Simulation summary

## SrGaSn [P3m1]
r2SCAN meta-GGA results
heat of formation: -0.60 eV per atom

## trigonal Ca₂La₂Y [P3̄m1, no. 164]
r2SCAN meta-GGA results
heat of formation: 0.02 eV per atom

## CuInBi [F-43m]
r2SCAN meta-GGA results
heat of formation: 0.08 eV per atom

## Sr2La2MgMnO8 [P4/mmm]
r2SCAN+U results
heat of formation: -3.10 eV per atom